First-principles data

In$_{3}$Ga$_{2}$B$_{2}$N$_{7}$ (space group R3m) was studied in HSE06, where its calculated smallest direct gap equals 1.013 eV.

Within r2SCAN, Ga3BP4 (space group Amm2) is found to have a calculated smallest direct gap of 1.111 eV.

Within HSE06, Ba$_{3}$Ga$_{3}$Ge$_{2}$SbO$_{14}$ (space group P321) is found to have a calculated smallest direct gap of 5.119 eV.

SnPt$_{3}$Se$_{8}$ (space group C2/m) was studied in HSE06+D3(BJ), where its calculated smallest direct gap equals 1.104 eV.

Within revPBE0, Ge$_{2}$SeS$_{2}$ (space group Cc) is found to have a calculated smallest direct gap of 3.361 eV.

Within r2SCAN+D3(BJ), BiInSb$_{2}$S$_{6}$ (space group Cm) (under 4 GPa) is found to have a calculated smallest direct gap of 1.081 eV.

Within HISS, BaSiF$_{6}$ (barium silicofluoride) (space group R-3m) (+3% strain applied along the [0001] axis) is found to have a calculated smallest direct gap of 11.24 eV, an energy relative to the unstrained cell of 3.588 meV/atom and a uniaxial stress, positive in tension of 2.724 GPa.

CaMgAsCl (space group R-3m) was studied in HSE06+D3, where its calculated smallest direct gap equals 3.359 eV.

Within GW (G₀W₀@HSE06), PbCdBr$_{2}$I$_{2}$ (space group C2/m) (+3.38% shear deformation between [010] and [001]) is found to have a calculated smallest direct gap of 4.274 eV.

Within DD-RSH-CAM, Sr$_{5}$SSe$_{4}$ (space group I4/mmm) (under 1 GPa) is found to have a calculated smallest direct gap of 4.002 eV.

Al3BSb4 (space group Amm2) was studied in HSEsol, where its calculated smallest direct gap equals 0.371 eV.

Within LDA, CdInAsS (space group R3m) (lattice fixed to that of CdInPS) is found to have a calculated smallest direct gap of 0.303 eV.

Within HISS, In$_{6}$P$_{5}$N (space group C222) is found to have a calculated smallest direct gap of 1.125 eV.

Within revPBE0, CdZnSeTe (space group Pmm2) is found to have a calculated smallest direct gap of 2.175 eV.

KAu (space group Cmcm) was studied in HSE06, where its calculated smallest direct gap equals 0.315 eV.

Within DSH, LaFBr$_{2}$ (space group P6$_{3}$/mmc) (uniaxially strained by +1.5% along [11-20], zero transverse strain) is found to have a calculated smallest direct gap of 6.487 eV.

Within mBEEF, In$_{2}$Al$_{3}$As$_{3}$Sb$_{2}$ (space group Imm2) is found to have a calculated smallest direct gap of 0.754 eV.

Sr2Ca2Bi2S (space group I4/mmm) (-3% uniaxial strain along [001]) was studied in HSE06, where its calculated smallest direct gap equals 1.101 eV, its energy relative to the unstrained cell equals 8.371 meV/atom and its uniaxial stress, positive in tension equals -2.725 GPa.

Within evGW0@r2SCAN, ScGaN$_{2}$ (space group Cmmm) is found to have a calculated smallest direct gap of 1.977 eV.

Within HSE06, AgSiP (space group R3m) is found to have a calculated smallest direct gap of 1.738 eV.

2H-chromium disulfide (space group P6$_{3}$/mmc) (+3.6% shear deformation between [11-20] and [0001]) was studied in LDA, where its calculated smallest direct gap equals 1.024 eV.

KH2I (space group Pmmn) was studied in optB88-vdW, where its calculated smallest direct gap equals 4.357 eV.

Ga$_{5}$AlN$_{6}$ (space group Pmm2) was studied in HSE06, where its calculated smallest direct gap equals 3.319 eV.

Within mTASK, Cd$_{3}$PBrI$_{2}$ (space group Pm) (uniaxially strained by +1.5% along [010], zero transverse strain) is found to have a calculated smallest direct gap of 2.935 eV.